sinoite (Si$_{2}$N$_{2}$O), nearest-neighbor P$_{Si}$–P$_{Si}$ pair, charge -1, spin 1/2, about C1 symmetry, nucleus: P with 3 N at 1.53 to 1.69 Å and 1 O at 1.59 Å, part of the defect, 4.84 Å from the atom with the most spin | r²SCAN on HSE06 geometries (remark: this charge is never the stable one; the isotropic part lacks core polarization) | ³¹P Fermi contact hyperfine constant: -0.39 MHz | axial hyperfine parameter b of phosphorus-31 (with A∥ = a + 2b): 0.24 MHz
zinc-blende GaP [F-43m], vacancy of P next to interstitial H, charge +1, spin 1/2, about Cs symmetry, nucleus: P with 4 Ga at 2.34 to 2.36 Å, 2.34 Å from the atom with the most spin | DD-PBE0 on HSE06 geometries (remark: this charge is never the stable one; the isotropic part lacks core polarization) | ³¹P Fermi contact hyperfine constant: 91.1 MHz | axial hyperfine parameter b of phosphorus-31 (with A∥ = a + 2b): 19.8 MHz
cubic InP [F$\bar{4}$3m], nearest-neighbor C$_{P}$–C$_{P}$ pair, charge +1, spin 1/2, about Cs symmetry, nucleus: P with 4 In at 2.55 to 2.57 Å, 2.55 Å from the atom with the most spin, mean of 2 alike | r²SCAN on HSE06 geometries (remark: this charge is never the stable one; the isotropic part lacks core polarization) | ³¹P Fermi contact hyperfine constant: 81.9 MHz | axial hyperfine parameter b of phosphorus-31 (with A∥ = a + 2b): 13.4 MHz